DFT results

[DD-PBE0 on HSE06 geometries] α-Al2O3 (space group R-3c, #167), zinc-hydrogen pair (Zn_Al–H_i), charge +2, spin 1, about C1 symmetry, nucleus: Al with 6 O at 1.83 to 2.02 Å, 2.0 Å from the atom with the most spin (remark: the isotropic part lacks core polarization): a_iso(²⁷Al) = -12.9 MHz, b(²⁷Al) = (A_∥ − A_iso)/2 = -0.51 MHz
[DFT (r2SCAN)] BAs (space group F-43m, #216), tensile loading in the [221] direction, uniaxial stress state: d(B–As) of the most stretched bond at tensile strain ε = 0% = 2.072 Å, d(B–As) of the most stretched bond at tensile strain ε = 1% = 2.087 Å, d(B–As) of the most stretched bond at tensile strain ε = 2.5% = 2.110 Å, d(B–As) of the most stretched bond at tensile strain ε = 5% = 2.150 Å, d(B–As) of the most stretched bond at tensile strain ε = 7.5% = 2.195 Å, d(B–As) of the most stretched bond at tensile strain ε = 10% = 2.245 Å
[r2SCAN ΔSCF] cubic GaAs, nitrogen-selenium pair (N_As–Se_As), charge +1, atom: Se with 4 Ga at 2.54 to 2.65 Å, part of the defect (remark: such values missed their lab check, which had only other elements; one k-point can split like atoms by about 0.3 eV): Se 3d XPS chemical shift vs. Se on the As site (q = +1) = -0.09 eV, initial-state component of the Se 3d XPS chemical shift, referenced to selenium substituting for arsenic in the +1 charge state = -0.07 eV, final-state relaxation contribution to the Se 3d BE shift (reference: Se on the As sublattice at charge +1) = -0.02 eV
[r2SCAN on HSE06 geometries] monoclinic HfO2, vanadium on the hafnium site, charge 0, spin 1/2, about C1 symmetry, nucleus: O with 1 V at 1.88 Å and 2 Hf at 2.10 to 2.17 Å, 1.88 Å from the atom with the most spin (remark: in a test radical the isotropic part was over 25% off the all-electron value): ¹⁷O Fermi contact term = 5.67 MHz, uniaxial hyperfine constant b of the oxygen-17 nucleus (A∥ = a + 2b) = -4.91 MHz